Calculated properties

- TlPo2 (I4/mmm): r²SCAN+rVV10 width of the transparency window above the lowest plasmon 0.00 eV, width of the photon-energy interval showing hyperbolic behaviour 2.34 eV, chroma √(a*² + b*²) 26, CIE 1976 lightness (L*) 85, a* -7, CIELAB yellow-blue coordinate b* 25
- GaRe (P63/mmc): r²SCAN magnetic moment 0.00 μB/atom